Computed values

Calculations on an As_i center in K3BAs2 in C2/c, monoclinic (in the growth regime where the defect forms most readily) with r²SCAN+rVV10 with HSE06 band edges (remark: further charges may be stable) yield a ΔHf (EF = E_VBM + Eg/2) of 1.32 eV.